Computed values

We ran the study of adsorption in HSE06+D4 (starting from r2SCAN's structures) on the (100) surface of Pd6Se (Pnma) and found that its C adsorption energy (HSE06+D4) is 0.61 eV.
When the (112) surface of Pd4Se (P-421c) is calculated with the study of adsorption in HSE06+D4 (starting from r2SCAN's structures), the C adsorption energy (HSE06+D4) is 2.26 eV.